Task: estimate the DFT (LDA) result for trigonal Cu2VAlO4 (#164) (remark: doubtful: it includes the strain energy of another functional's geometry).
Answer: E_f -2.13 eV atom⁻¹

Task: estimate the SOGGA result for hexagonal HfN (#189) ((0001) plane strained biaxially by +1.5%).
Answer: calculated energy band gap 0.00 eV
Measurements on unstrained HfN (Fm-3m) find a band gap of 0 eV (a metal, no gap).

Q: What does DFT-r2SCAN give for hexagonal BaRu3Cu2 (#191)?
A: The electronic density of states near the Fermi level (within about 0.2 eV) is 1.098 states/eV per atom, the polycrystalline shear modulus in the Voigt-Reuss-Hill approximation is 36.27 GPa, the Hill Young's modulus EH is 100.3 GPa, the elastic constant C11 is 186.8 GPa, the elastic constant C12 is 154.8 GPa and the elastic constant C13 is 95.41 GPa.

Q: What does DFT-r2SCAN give for tetragonal CrOF2 (#123) (remark: not the ground state)?
A: The net spin moment is 0.50 Bohr magnetons per atom.

Q: What does PET-MAD-S 1.6 (machine-learned potential) give for Pb3Sn3Se2Te4 (C2/m)?
A: The lowest Γ-point phonon frequency excluding acoustic modes (imaginary reported as negative) is 15.72 cm-1.

Q: What does r2SCAN+rVV10 give for LiLa2FeO6 (R-3) (-3% biaxial strain in the (11-20) plane) (remark: not the ground state; doubtful)?
A: The directional harmonic mean hole mass ⟨1/mh*⟩⁻¹ is 1.133 mₑ.

Task: estimate the DFT-HSE06 result for monoclinic Nb10Mo (#12) (at 4 GPa).
Answer: electronic density of states near the Fermi level (within about 0.4 eV) 0.995 states/eV per atom

Task: estimate the DFT-PBEsol result for tetragonal ScN (#136) (in the unit cell of GaN).
Answer: electron effective mass 0.48 mₑ